surface-hydroxylated m-HfO2(001) (7.6 OH_br/nm²), surface O atom (bonded to 2 Hf, and to Hf of the adsorbate; 0.7 Å below the adsorbate-free surface's top heavy atom) beside the adsorbed product of the step O-H* + HfCl4 → O-HfCl3* + HCl, adsorbed at a surface density of 0.95 × 10¹⁴ per cm²; r2SCAN+rVV10 (remark: the product may have lower forms); minimum O–Hf bond length 2.08 Å; distance from O to its farthest bonded Hf neighbor 2.16 Å; bond length between surface O and adsorbate Hf 2.09 Å